Calculated properties

Q: What does r²SCAN+D3(BJ)-ATM give for a sheet of W3Mo2S5Se5 in Cm (2 layers)?
A: The hole mass (harmonic mean over directions) is 1.202 m_e.

Q: What does r²SCAN+D3(BJ)-ATM give for BiSb3Se4Te2 in Cm, No. 8?
A: The hole mass (harmonic mean over directions) is 0.580 m_e.

Q: What does OFR2 give for Ag2AlGaSTe3 in P1, No. 1?
A: The hole mass (harmonic mean over directions) is 0.265 m_e and the energy of mixing from Ag2Ga2STe3 and Ag2Al2STe3 in the C2 structure is 0.586 meV/atom.

Task: estimate the PBEsol result for Cs2BaHg2S4 in C2/m (remark: doubtful).
Answer: hole mass (harmonic mean over directions) 0.753 m_e